Computed values

compound	case	functional	result
gaseous Se(NMe2)	name: (dimethylamido)selenium	ωB97M-V without VV10//ωB97X-D3(BJ)	dipole moment 2.55 D
isolated neutral Si–Sn atom pair	lowest electronic state found, positive if the Sn end is positive	scalar-relativistic r2SCAN	electric dipole moment at an internuclear distance of 2.2 Å 0.77 D
gaseous La(SH)3	name: tris(sulfanyl)lanthanum	ωB97M-V without VV10//ωB97X-D3(BJ)	dipole moment 0.05 D
gaseous RhCp(CO)2	-	ωB97X-D3(BJ)	dipole moment 2.34 D